| crystal | symmetry | method | bulk elastic modulus [GPa] |
|---|---|---|---|
| tetragonal Al$_5$IrCa | P4/mmm | r²SCAN | 92 |
| LTO NiLa$_2$O$_4$ | - | r2SCAN+U | 141 |